Calculated properties

formula & symmetry & system & measured & theory & remark & result \\
\hline
AlCo$_2$Si & Immm, #71 & - & - & AM05+SOC & - & net magnetization 0.26 Bohr magnetons per atom \\
Zn$_3$SSe$_2$ & I-4m2, #119 & under biaxial strain of +0.8% in the (001) plane & - & GW (G0W0@r2SCAN) & - & computed E$_g$^dir 2.819 eV \\
Zr2SSe2Te & P3m1 & on the lattice of Ge2SSe2Te & - & r²SCAN & - & N(E) within ~0.2 eV of E$_F$ 0.242 states/eV per atom \\
Te & P3$_1$21, #152 & ε_[0001] = +0.5%, uniaxial & unstrained Te (P3121): band gap 0.32 eV (300 K, direct) & PBEsol+D3 & doubtful: it relaxed to a cell whose proportions differ from the given one's by over 8% & computed band gap 0.00 eV \\
InRbS$_2$ & R-3m, #166 & - & - & PBEsol & - & bulk modulus B 48 GPa \\
Ga$_2$NP & P-4m2, #115 & - & - & PBEsol+D4 & - & volume per atom 15.0 Å^3/atom \\
ordered Mg$_{0.5}$Zn$_{0.5}$Se & P3m1, #156 & - & - & HLE17 & - & m$_e$* 0.20 m_0 \\
CuPtRhTa & F-43m, #216 & - & - & AM05 & - & formation enthalpy -0.40 eV per atom \\
NbZrHf$_2$N$_4$ & P-6m2, #187 & - & - & PBEsol & - & room-temperature resistivity 29.1 μΩ·cm \\
Mg2SSe & P-4m2 & +1.5% biaxial strain in the (100) plane & - & r²SCAN & - & volume per atom 24.7 Å^3/atom \\
Rh2PtNiAl4 & R-3m & +3% shear strain between [1-100] and [0001] & - & PBEsol & - & N(E) within ~0.2 eV of E$_F$ 0.544 states/eV per atom; total energy per atom referenced to zero strain 0.333 meV atom⁻¹; τ 0.343 GPa \\
TlSe-type KInS2 & I4/mcm & - & - & optB88-vdW & - & reciprocal of the direction-averaged inverse hole effective mass 1.026 m_0 \\